Calculated properties

[LAK] BaTaSbO6 in F-43m, #216: E_f = -2.7 eV atom⁻¹